Computed values

Formula; Space group; System; Method; Remark; Defect formation energy [eV]
tetragonal Cr1 K3 O8; I4̄2m, No. 121; neutral O self-interstitial, 24-atom cell, from the pure elements; SCAN; doubtful: it includes the strain energy of another functional's geometry; 1.23
trigonal F6 Sr1 V1 Zn1; P312, No. 149; neutral F vacancy, 27-atom cell, from the pure elements; BLYP; doubtful: it includes the strain energy of another functional's geometry; 4.72